Computed values

According to transition-state theory on r²SCAN+rVV10 (no better than guessing on published processes), the initial uptake of HfCl4 after the inhibitor trimethoxy(propyl)silane (100 Pa; a full layer wherever it stays) on bare Pt(111) as against amorphous SiO₂ with 4.1 × 10¹⁴ OH/cm² (precursor supplied at 10 Pa) (remark: this method missed its lab check on sticking probabilities; first steps on ideal surfaces, not a film's selectivity; one patch of a glass that a learned potential made; the limits are for a further step that takes 1 s or no time; the slab has a lower form; this approach missed its lab check on selectivity; uptake on Pt(111) is rough) has a log10 uptake-rate ratio, Pt(111) over SiO₂, at 150 °C (lower bound) of -1.7, a log10 uptake-rate ratio, Pt(111) over SiO₂, at 250 °C (lower bound) of -4.5, a log10 uptake-rate ratio, Pt(111) over SiO₂, at 350 °C (lower bound) of -6.3, a maximum log10 ratio of uptake rates, Pt(111) over SiO₂, at 150 °C (upper bound) of 0.0, a maximum log10 ratio of uptake rates, Pt(111) over SiO₂, at 250 °C (upper bound) of 0.0 and a maximum log10 ratio of uptake rates, Pt(111) over SiO₂, at 350 °C (upper bound) of 0.0.